| Crystal | System | Theory | Remark | Gibbs free energy barrier at 25 °C (largest rise from the reactants or any preceding minimum) [kJ/mol] |
|---|---|---|---|---|
| the aqueous cleavage of the Si-C bond of Si(OH)3-CH2SiH3 (a cluster model of SiC or SiCO) by acid hydrolysis with H3O⁺ | 1 further explicit water, etchant at 1 mol/L, an alternative to the lowest path found, direct path with no adduct | ωB97M-V/C-PCM//B3LYP-D4 | this method missed its lab check; with so few waters the separated reactants lie too high, so the etchant seems too reactive | 143.1 |